With ωB97M-V//ωB97X-D3(BJ), we obtain for the removal of CO from gaseous CoF(CO)2 to leave CoF(CO) (remark: not checked against measurements) a dissociation energy at 0 K of 0.76 eV. Calculations on the gas-phase reaction Mg(OiPr)2 → MgH(OiPr) + Me2CO with PBE0-D3(BJ) (remark: not checked against measurements) yield an enthalpy change of the reaction at 298 K of 154.9 kJ mol⁻¹ and a reaction entropy ΔS_r (298 K, 1 bar) of 167 J/(mol K).